First-principles data

Formula  Symmetry  Method  Remark  Magnetic moment [Bohr magnetons per atom]
NaSr2Se  P4/nmm  r2SCAN  -  0.00
MgV2(BO3)2  Pnnm  r²SCAN+U  -  0.00
BaRu2O5  P-1  r2SCAN  -  0.00
Co5Pd8S14  C222  r2SCAN  the magnetic order is undecided  0.07
La3Au5Si2  Pm  r2SCAN  -  0.00
Zr2IrSn  Fm-3m  r2SCAN  the magnetic order is undecided  0.13
Ca6NbO8  Fm-3m  r2SCAN  -  0.00
KPbP  P63mc  r²SCAN+rVV10  -  0.00
TiFeBe4  P63mc  r2SCAN  -  0.00
MgSn5N4  P3m1  r²SCAN+rVV10  -  0.00
NiPd3Te  I4/mmm  r2SCAN  -  0.26
InTiF4  Pnma  r²SCAN+U  -  0.00
Co2IrSn  P3m1  r2SCAN  the magnetic order is undecided  0.97
Mo5O14  P2/m  r²SCAN+U  -  0.00
lithium iron(II) arsenate  I212121  r²SCAN+U  -  0.00
ScW2Re2C4  P-3m1  r2SCAN  -  0.00